First-principles data

* KZnLaH₆ (#156): MACE-MPA-0 (machine-learned potential) softest optical mode frequency at q = 0 (negative if unstable) 113.2 cm-1
* HfNb2TiO8 (Cmm2), +3% biaxial strain in the (010) plane: DFT (PBEsol) V/N 12.1 Å^3/atom
* Gd₃Ag₄Pb₄ (#12): PBE+U formation energy per atom -0.30 eV/atom
* TiSnSe₄, two-dimensional (2D) nanosheet, biaxially strained in plane by -1%: DFT (PBE) near-Fermi-level density of states (DOS, window half-width ≈ 0.2 eV) 0.232 states/eV per atom, strain energy per atom 1.884 meV/atom, mean in-plane 2D stress (positive = tensile) -0.748 N/m
* ordered W₀.₂₅Mo₀.₇₅S₂ (#25), biaxially strained by +3% in the (010) plane, cell otherwise fixed: GFN1-xTB (tight binding) (remark: doubtful: it relaxed to a cell whose proportions differ from the given one's by over 8%) calculated minimum direct energy gap 0.935 eV
* SnSi₂O₆ (#21), -2.4% uniaxial deformation along [010]: MACE-MPA-0 (machine-learned potential) V/N 16.4 Å^3/atom
* diplatinum silicide (#62): DFT-LDA near-Fermi-level density of states (DOS, window half-width ≈ 0.4 eV) 0.161 states/eV per atom
* ordered Ta₀.₅Nb₀.₅P (#44), -2% (010) biaxial strain: DFT (PBEsol) softest optical mode frequency at q = 0 (negative if unstable) 170.2 cm-1
* VMo₄Si₁₀ (#139), +0.8% uniaxial deformation along [001]: PET-OMAD-S (machine-learned potential) V/N 13.2 Å^3/atom
* Pb4SnSe5 (R-3m), +1% biaxial strain in the (0001) plane: DFT (PBEsol) length of lattice vector a 4.336 Å, unit cell dimension c 52.04 Å, density 7.893 g/cm³, nearest-neighbor distance averaged over all atoms 3.039 Å, shortest bond length from Se to its first coordination sphere 2.999 Å, maximum distance from Se to its first-shell neighbors 3.062 Å
* InAlPSb (#160), +1% (0001) biaxial strain: DFT-LDA strain perpendicular to the (0001) plane -0.581 %
* BST 50/50 (#123), -2% (110) biaxial strain: DFT (PBE) electron effective mass m* 0.57 m0
* Cd₂MgSeTe₂ (#156): PET-OMat-S+D3(BJ) (machine-learned potential) formation energy per atom -0.58 eV/atom
* HfZr₂N₃ (#164): PET-OMat-S (machine-learned potential) formation energy per atom -1.77 eV/atom
* ω-titanium, +1.6% (11-20) biaxial strain: DFT (PBE) (remark: without LO-TO splitting) top zone-centre optical mode 207 cm-1
* InAl5P3As3 (Cm): PET-MAD-S 1.6 (machine-learned potential) V/N 22.5 Å^3/atom